Calculations on AgCuSn [I4mm] with HSE06 hybrid DFT yield a lowest Γ-point phonon frequency excluding acoustic modes (imaginary reported as negative) of 85.64 cm^-1.